{"formula": "Mn adatom on freestanding h-BN monolayer with a one-ring, six-atom pore, 6 rim atoms each bonded to one H", "xc": "r2SCAN+rVV10", "remark": "this method missed its lab check", "binding energy (at its deepest site, against the free atom, positive if bound) [eV]": 0.19, "energy relative to the free atom (at the transition state for passing through) [eV]": 1.09, "energy relative to bulk Mn (at its deepest site) [eV]": 3.27, "energy relative to bulk Mn (at the transition state for passing through) [eV]": 4.55, "energy relative to an adatom on the pristine sheet (at its deepest site) [eV]": -0.02, "energy relative to an adatom on the pristine sheet (at the transition state for passing through) [eV]": 1.26}
{"formula": "one Rh atom on free-standing monolayer 1H-MoS2 with O in place of one S of the upper face", "xc": "rev-vdW-DF2 on r2SCAN+rVV10 geometries", "remark": "the same calculation in r2SCAN+rVV10 missed its lab check", "binding energy (at its deepest site, against the free atom, positive if bound) [eV]": 3.30, "energy relative to the free atom (at the transition state for passing through) [eV]": 0.40, "energy relative to an adatom on the pristine sheet (at its deepest site) [eV]": -0.02, "energy relative to an adatom on the pristine sheet (at the transition state for passing through) [eV]": 3.68}